Calculated properties

Within DFT-PBE, AuSn₂ (space group Pbca, No. 61) (biaxially strained by -1.5% in the (001) plane) is found to have a longest distance from Au to its first shell of neighbours of 2.856 Å and a strain normal to the (001) plane of 1.914 %.